Simulation summary

Task: estimate the HSEsol result for Cs2MnTe2 (C2/c).
Answer: calculated largest E$_{g}$ near the Fermi energy 2.912 eV, calculated ε(lowest unoccupied) − ε(highest occupied) 2.912 eV and largest local spin magnetic moment μ$_{spin}$ 4.418 μB

When Si3N4 (phase not stated) is measured, the mean surface energy is 1.8 J/m² (clean powder).
Q: What does PET-MAD-S 1.6 (machine-learned potential) give for β-silicon nitride(0001) surface (5.9 Å film)?
A: The surface energy σ is 2.9 J m-2.

Q: What does r2SCAN give for substitutional Cd on the Ga site in GaIn$_{3}$P$_{3}$Sb (R3m) (1 in 4)?
A: The cell parameter a is 8.441 Å, the c-axis length is 10.39 Å, the average bond length at the dopant site (4 nearest neighbors) is 2.626 Å and the change in average atomic volume is 1.097 %.

Task: estimate the rev-vdW-DF2 result for CrSi$_{4}$W(100) surface (C2/m) (11.5 Å film) (remark: doubtful: it includes the strain energy of another functional's geometry).
Answer: surface energy σ 2.6 J m-2